First-principles data

La4SiGe3 (space group Cm) was studied in r2SCAN meta-GGA, where its density of states within about 0.2 eV of the Fermi energy equals 0.802 states/eV per atom, its shear modulus (VRH average) equals 40.89 GPa, its polycrystalline Young's modulus (Hill) equals 101.9 GPa, its Poisson's ratio (Voigt–Reuss–Hill average) equals 0.246, its vL (polycrystal) equals 4.425 km/s and its polycrystalline shear wave velocity equals 2.566 km/s.

Within DFT (PBEsol), hexagonal aluminium phosphide (AlP) (space group P6₃/mmc) is found to have a density of states within about 0.2 eV of the Fermi energy of 0.166 states/eV per atom and an average vF of 4.405 10⁵ m/s.